First-principles data

Within r2SCAN+rVV10, the ligand transfer F* + SiCl2(CH3)2 → Cl* + SiFCl(CH3)2, which hands Cl to a top Hf atom (originally bonded to 6 F) on HfF4(-111) (surface area of 1.78 nm² per cell) (remark: this method missed its lab check on barriers; a more strongly bound state lies off this path) is found to have an overall energy barrier, desorption included (largest energy rise from any state to any later state) of 0.51 eV.
Within HSE06-D3(BJ)//r2SCAN+rVV10, the reaction O-GeI3* + H → O-GeI2* + HI (ligand's removal by a hydrogen atom; following O-H* + GeI4 → O-GeI3* + HI; the grafted Ge is bonded to one O of the surface) on α-cristobalite SiO2(101) slab with 4.9 single Si–OH groups per square nanometer of surface (in-plane supercell area of 1.63 nm²) (remark: not checked against measurements; no saddle was found) is found to have an overall activation energy (maximum energy increase from any state to any later state, including desorption) of 0.44 eV.
O in-diffusion at Sc-terminated ScSi(010) (axes c < a < b, the most weakly bound atom of an adsorbed layer of 5.2 O atoms/nm² (3 per cell), with the others left on the surface, from its most stable site up to 2.15 Å deep to that 2.15 to 4.3 Å deep) was studied in RPBE on rescaled rev-vdW-DF2 geometries (remark: not checked against measurements; the saddle leads to a state with a displaced host atom), where its overall energy barrier without zero-point correction equals 0.80 eV.
Within HSE06-D3(BJ)//r2SCAN+rVV10, the reaction S-H* + SiH3(NiPr2) → S-SiH3* + HNiPr2 (first ligand exchange) on zinc-blende ZnS(110), with one H2S for each top Zn, a third of them split into SH and H (1.22 nm² cell) (remark: r2SCAN+rVV10 missed its lab check on barriers; a barrierless path may exist; a lower path may exist; the path ends above the lowest product, and the step's own rise may be far lower; the reference surface relaxed to a lower form) is found to have an overall activation energy, largest rise from any state to a later one, with desorption included of 1.22 eV.